| Formula | Space group | Theory | Result |
|---|---|---|---|
| monoclinic Y2AgGa3 | Cm | DFT (r2SCAN) | Js 0.048 T; P(EF) 33 % |
| triclinic Ni3Mo2O8(SeO3) | P-1 | r²SCAN+U | Js 0.35 T |
| FePt2Cu | R-3m | DFT (r2SCAN) | Js 0.76 T; P(EF) -36 % |
| rhombohedral V6Fe7 | R-3m | DFT (r2SCAN) | Js 0.57 T; P(EF) -24 % |
| Ag2PbNpBr8 | P-1 | r²SCAN+U | Js 0.086 T |
| triclinic Hg2RhF8 | P-1 | DFT (r2SCAN) | Js 0.076 T |
| cubic Sc4MgNi | F-43m | DFT (r2SCAN) | Js 0.13 T; P(EF) 6 % |
| Tl2CeAcSe4 | P2/m | r²SCAN+rVV10 | Js 0.045 T |
| tetragonal Mg30CoTiO32 | P4/mmm | r²SCAN+U | Js 0.058 T |
| MnPtCuGa | F-43m | DFT (r2SCAN) | Js 0.82 T; P(EF) 3 % |
| tetragonal Ru4Zn2SnGe | P4/mmm | DFT (r2SCAN) | Js 0.11 T; P(EF) -38 % |
| rhombohedral ZnIrF6 | R-3 | DFT (r2SCAN) | Js 0.12 T |
| trigonal Co(BrO4)2·6H2O | P-3m1 | r²SCAN+rVV10 | Js 0.12 T |
| monoclinic Sr6GaN2 | C2/m | r²SCAN+rVV10 | Js 0.032 T; P(EF) 33 % |
| CoTa2F12 | P-1 | r²SCAN+U+rVV10 | Js 0.18 T |
| monoclinic RaCrN3 | P2_1/m | DFT (r2SCAN) | Js 0.15 T; P(EF) 100 % |
| rhombohedral Rb6MnI8 | R-3 | r²SCAN+U+rVV10 | Js 0.088 T |
| triclinic C11H18EuI2N4O3 | P-1 | r²SCAN+rVV10 | Js 0.18 T |
| triclinic Sr4InGa | P-1 | DFT (r2SCAN) | Js 0.001 T; P(EF) -77 % |
| Ba4Ag3Te | Pm | DFT (r2SCAN) | Js 0.017 T; P(EF) -2 % |
| trigonal Tl2NpBr6 | P-31m | r²SCAN+rVV10 | Js 0.10 T |
| rhombohedral CsCo2PuBr8 | R-3 | r²SCAN+U | Js 0.028 T |
| Na2MnTi2Te6 | C2/m | r²SCAN+rVV10 | Js 0.19 T; P(EF) 88 % |
| orthorhombic Cs2CrBr2Cl4 | Fmmm | r²SCAN+U+rVV10 | Js 0.088 T; P(EF) 83 % |